Simulation summary

Q: What does r2SCAN+rVV10 give for Au_5/1T-SnS₂ (monolayer) (most favorable lying-down configuration) (remark: the flat form isn't level)?
A: The shortest intracluster Au–Au distance is 2.64 Å, the shortest interatomic distance to S in the surface is 2.33 Å, the Σq_Bader over the cluster atoms is 0.27 e, the sum of the Hirshfeld spin moments of the cluster atoms is 0.0 μB and the E_adh, frozen free-cluster reference (positive = bound) is 3.06 eV.